Calculated properties

Compound & Case & Method & Remark & ΔE_ZPE, adsorbed reactant to TS [eV] \\
\hline
OH-functionalized amorphous SiO2 at 4.1 OH/nm² & etch step (*O)3SiF + HCl(g) + NH3(g) → (*O)2SiClF + *OH + NH3(g) (HCl breaking the Si-O back bond, with NH3 as the proton's relay), Si site with initial bond lengths Si-F 1.58 Å and Si-O 1.60, 1.61, 1.63 Å, breaking the 1.63 Å bond, 1.45 nm² cell & r2SCAN+rVV10 & a proton is already shared or passed in the adsorbed state; one patch of a glass that a learned potential made; one site of one small amorphous model; the reference surface relaxed to a lower form; the saddle covers only a later part of the step; the surface is metastable, as it has a lower form & -0.12 \\